## TaCrP$_4$ [Cm, monoclinic]
r²SCAN results
states at Fermi level with spin-orbit coupling: 0.25 per eV per atom
cohesive energy with spin-orbit coupling: 4.57 eV/atom

## Ti$_2$CoIr [P4/mmm, tetragonal]
r²SCAN results
states at Fermi level with spin-orbit coupling: 0.58 per eV per atom
cohesive energy with spin-orbit coupling: 5.80 eV/atom

## PdAuF$_4$ [C2/c, monoclinic]
r²SCAN results
states at Fermi level with spin-orbit coupling: 0.33 per eV per atom

## Ta$_2$MnPt$_9$ [P4/mmm, tetragonal]
r²SCAN results
states at Fermi level with spin-orbit coupling: 0.09 per eV per atom
cohesive energy with spin-orbit coupling: 6.06 eV/atom

## MgTi2FeIr2Al2 [P-4m2]
r²SCAN results
states at Fermi level with spin-orbit coupling: 0.49 per eV per atom
cohesive energy with spin-orbit coupling: 5.15 eV/atom

## YPtAu$_2$ [Cmcm, orthorhombic]
r²SCAN results
states at Fermi level with spin-orbit coupling: 0.33 per eV per atom

## DyHg$_2$ [P6/mmm, hexagonal]
r²SCAN results
remark: 4f levels left out
states at Fermi level with spin-orbit coupling: 0.51 per eV per atom

## Ta2FePd9 [P4/mmm]
r²SCAN results
states at Fermi level with spin-orbit coupling: 0.25 per eV per atom

## SrPt3Ag2 [P6/mmm]
r²SCAN results
states at Fermi level with spin-orbit coupling: 0.36 per eV per atom

## ZrTiSn [P4/nmm, tetragonal]
r²SCAN results
states at Fermi level with spin-orbit coupling: 0.54 per eV per atom

## Cr3VTe8 [P-1]
r²SCAN+rVV10 results
states at Fermi level with spin-orbit coupling: 0.42 per eV per atom

## Ti2NiPt [P4/mmm]
r²SCAN results
states at Fermi level with spin-orbit coupling: 0.75 per eV per atom
cohesive energy with spin-orbit coupling: 5.42 eV/atom

## Na3Cr2PaTe6 [C2/m]
r²SCAN+rVV10 results
states at Fermi level with spin-orbit coupling: 0.33 per eV per atom

## La$_2$Au$_3$Sb [Pmm2, orthorhombic]
r²SCAN results
states at Fermi level with spin-orbit coupling: 0.46 per eV per atom

## Ca$_2$Pt$_2$Zn [Immm, orthorhombic]
r²SCAN results
states at Fermi level with spin-orbit coupling: 0.37 per eV per atom
cohesive energy with spin-orbit coupling: 4.11 eV/atom

## MoCo$_2$Ir [Amm2, orthorhombic]
r²SCAN results
states at Fermi level with spin-orbit coupling: 0.54 per eV per atom